Calculated properties

W2VN3 (P-6m2, hexagonal) was studied in DFT-PBE, where its density of states within about 0.4 eV of the Fermi level equals 0.475 states/eV per atom.